Calculated properties

Ba2Ta2O7 [C2/m] by r²SCAN → energy of formation -3.2 eV per atom
Sr5Mg4In4 intermetallic [I4/m] by r²SCAN → energy of formation -0.4 eV per atom
magnesium iridium zinc boride Mg3Ir3Zn2B [P-62m] by r²SCAN → energy of formation -0.5 eV per atom
LaAu4 intermetallic [I4/mmm] by r²SCAN → energy of formation -0.6 eV per atom
yttrium rhodium silicide YRh2Si [P6_3/mmc] by r²SCAN → energy of formation -1.1 eV per atom
Ni5AuAl6 intermetallic [Cmmm] by r²SCAN → energy of formation -0.6 eV per atom
Bi2ClGaSe4 [C2/m] by r2SCAN+rVV10 → energy of formation -0.6 eV per atom
Ba2In2SnBi4 [C2/m] by r2SCAN+rVV10 → energy of formation -0.5 eV per atom
strontium cobalt zirconium nitride SrCoZr2N4 [Cmcm] by r²SCAN → energy of formation -1.4 eV per atom
Ag12AlSn3 [P4/mmm] by r²SCAN → energy of formation 0.0 eV per atom
Ti6Zn5Sn intermetallic [Cmmm] by r²SCAN → energy of formation -0.3 eV per atom
BrPuSe [Pmmn] by r2SCAN+rVV10 → energy of formation -1.9 eV per atom
La8PtSn2 [C2/m] by r²SCAN → energy of formation -0.6 eV per atom
Cu2Zn7Ga2 intermetallic [C2/m] by r²SCAN → energy of formation 0.0 eV per atom
Sr2Ag3Ga5 intermetallic [Ibam] by r²SCAN → energy of formation -0.4 eV per atom
high-temperature trithallium lead pentabromide by r2SCAN+rVV10 → energy of formation -1.0 eV per atom
B6CLi [Amm2] by r²SCAN → energy of formation -0.3 eV per atom
titanium nickel palladium arsenide Ti3NiPd3As4 [Pm] by r²SCAN → energy of formation -0.7 eV per atom
CdGa2Po4 [I-4] by r2SCAN+rVV10 → energy of formation -0.3 eV per atom
C10H7F3N2O2S [P-1] by r2SCAN+rVV10 → energy of formation -0.4 eV per atom
C15H15Br2NO4 [P-1] by r2SCAN+rVV10 → energy of formation -0.3 eV per atom
C6H8CdN10S2 [P2_1/c] by r2SCAN+rVV10 → energy of formation 0.1 eV per atom
VFeIrAl intermetallic [F-43m] by r²SCAN → energy of formation -0.6 eV per atom
ScRhAl5 intermetallic [P4/mmm] by r²SCAN → energy of formation -0.7 eV per atom